First-principles data

Q: What does PBEsol+DMFT at 600 K with a fixed double counting, paramagnetic give for Hf3Co4NiB2 in P4/mbm (double counting: fixed, kelvin: 600)?
A: The band gap of the paramagnetic state from DMFT is 0.0 eV, the mass renormalisation factor within DMFT is 1.4, the Sommerfeld coefficient γ per formula unit from DMFT is 24.6 mJ/(mol K²), the largest long-lived local moment along one axis in paramagnetic DMFT is 0.2 μB and the highest DMFT-calculated instantaneous local moment along the quantization axis is 1.45 μB.

Q: What does r2SCAN give for K2Cu(CO3)2 in C2/m?
A: The magnetization M is 0.09 μ_B/atom.